| Crystal | System | Functional | Remark | Average a-axis polar displacement of titanium atoms [Å] | Average polar displacement of Ti along b [Å] | Mean Ti polar displacement along the c axis [Å] |
|---|---|---|---|---|---|---|
| anatase TiO2 with 1 Er for Ti and 1 Ta for Ti in 8 formula units | lowest arrangement found, stress-free, space group P1, the ideal anatase cell's axes a ≤ b | r2SCAN+rVV10 | not checked against measurements; includes local shifts around the defects | 0.002 | 0.013 | 0.052 |